First-principles data

Crystal; Space group; Theory; Result; experimental value
TiOBr; Pmmn, #59; r2SCAN+D4; density 4.22 g/cc; density 4.24 g/cm³ (orthorhombic, X-ray diffraction)
Li₅AsSe₄Br₂ (010) surface; Amm2, #38; r2SCAN+rVV10; specific surface energy 0.3 J/m^2; -